Simulation summary

[HISS] interstitial carbon near the interfaces of SiO2 with the two polar faces of 4H-SiC (model 3), d = 1.3 Å into a-SiO2, interface 1 (4H-SiC Si face, (0001)), 1O+1Si bonded at charge +2, 1O+2Si bonded at charge -2 (remark: one site in one model; one charge is only metastable; includes a wider rearrangement of the stack; the same calculation in HSE06 missed its lab check): transition level above valence band of 4H-SiC (-1/-2) = 3.94 eV
[HISS] vacant Si site near the interface of Al2O3 on 4H-SiC(0001), Al2O3 on Si-face 4H-SiC(0001), interface 1, 5.9 Å deep in the 4H-SiC, site with 4 C neighbours (remark: one site in one model; a metastable level in HSE06; the defect moves or rebonds away from this site; the same calculation in HSE06 missed its lab check): transition level above valence band of 4H-SiC (+1/-1) = 2.20 eV